Compound, Symmetry, Method, Remark, ΔE_mix vs. Immm GaO and Immm AlO [meV per atom]
aluminum gallium oxide AlGaO2, Imm2, MACE-MPA-0 (machine-learned potential), doubtful: the cell and its end members may not have kept one structure, -39.82
aluminum gallium oxide AlGa3O4, C2, LDA, doubtful: it includes the strain energy of another functional's geometry, -24.71